Simulation summary

[G0W0@ωB97X-D3(BJ)//ωB97X-D3(BJ)] gaseous GaCl2(NC4H8), name: dichloro(pyrrolidino)gallium: binding energy of occupied level 1 (counted from the highest, with levels of like energy grouped) = 9.0 eV
[B2GP-PLYP-D3(BJ)//ωB97X-D3(BJ)] gas-phase dissociative ionization e⁻ + ZnEt(NMe2) → ZnEt + NMe2⁺ (rearranged) + 2 e⁻ (remark: not checked against measurements): thermochemical threshold energy at 0 K = 8.65 eV
[HSE06 on r2SCAN geometries] amorphous GaZnO_x (Ga/Zn = 1/2), Ga atom (bonded to 4 O; 2.95 Å from the defect) at an O vacancy (charge +2; the missing O was bonded to 1 Ga and 3 Zn; nearest metals Zn at 2.3 Å, Zn at 2.4 Å, Zn at 2.7 Å, Ga at 3.0 Å and Ga at 3.5 Å) (remark: such values missed their lab check; a learned potential made the glass): quadrupole coupling C_Q of ⁷¹Ga = 40.7 MHz
[HSE06] sinoite (Si₂N₂O), Co substituting for Si (CoSi), charge +1, spin 3, about C1 symmetry, nucleus: Si with 1 O at 1.61 Å and 3 N at 1.71 to 1.76 Å, 3.22 Å from the atom with the most spin, mean of 2 alike (remark: the isotropic part lacks core polarization): isotropic ²⁹Si hyperfine coupling a = 3.82 MHz, axial ²⁹Si hyperfine coupling b (A∥ = a + 2b) = -0.35 MHz
[DD-PBE0 on HSE06 geometries] wurtzite GaN (space group P6₃mc), Be–Zn defect pair (BeGa–ZnGa), charge -1, spin 1/2, about C1 symmetry, nucleus: Ga with 4 N at 1.93 to 1.96 Å, 1.96 Å from the atom with the most spin (remark: the isotropic part lacks core polarization): isotropic ⁶⁹Ga hyperfine coupling a = -90.6 MHz, axial ⁶⁹Ga hyperfine coupling b (A∥ = a + 2b) = 2.57 MHz
[RPBE on rescaled r2SCAN geometries] cubic Al (space group Fm3̄m), substitutional-interstitial Si-O pair (Si on the Al site), separated by 4.41 Å, 1 host atom adjacent to both, 4 Al around O, 108-site supercell (remark: not checked against measurements): binding energy (positive if they attract) = -0.006 eV
[PBEsol] H₂S/zb-ZnS(110) (one molecule per top-layer Zn, 1/3 dissociated into SH and H), band of the symmetric Hf-Cl stretch of Cl bonded to Hf (mixed with the Zn-S stretch of SH bonded to Hf and Zn; one mode per cell) at the reacting site after the step S-H* + HfCl4 → S-HfCl3* + HCl, cell area 1.2 nm² (remark: the product may have lower forms): mean length of the stretching bonds = 2.348 Å
[ωB97M-V//r2SCAN+rVV10 with a CCSD(T) cluster correction] H-terminated Ge(001)-(2×1), reaction GeCl2(g) + H* → GeHCl2* (insertion in a surface bond) at a surface Ge atom, 2.56 nm² surface cell (remark: not checked against measurements): adsorption energy before reaction (negative if bound) = -0.66 eV, reaction energy (from the separated reactants to the product) = -1.13 eV